Calculated properties

r2SCAN+rVV10 run on bare Ir(111) slab, Ti atom (in Cl3Ti; bonded to 3 Cl, and to 3 Ir of the surface) of the adsorbed product of the step TiCl4 → TiCl3* + Cl*, coverage = 0.98/nm2 (remark: the product may have lower forms) finished: minimum Ti–Cl bond length = 2.20 angstrom, largest bond length d(Ti–Cl) = 2.30 angstrom, shortest adsorbate–surface Ti–Ir distance = 2.36 angstrom, longest Ti–Ir bond length to the surface = 2.94 angstrom, z coordinate relative to the highest non-hydrogen atom of the slab without adsorbate = 2.2 angstrom